DFT results

Within r2SCAN meta-GGA, Zr3Th2Ge4 in Pnma, no. 62 (face: (1 0 1)) is found to have a surface energy of the lowest termination of (101) of 1.54 J/m².